Calculated properties

When the Σ3 (111)[1-10] symmetric tilt GB of CsCl-prototype RuAl (pulled along its normal at 0 K with the lateral lattice held, 28-site bicrystal 4.2 Å across at its narrowest with boundaries 12 Å apart, 450 eV cutoff, strain counted from the clean bicrystal's length) is calculated with r2SCAN, the distance between the Al-Ru neighbours that the load stretches most (at 0% strain) is 2.61 Å and the radius of the largest void, to the nearest nucleus (at 0% strain) is 2.1 Å.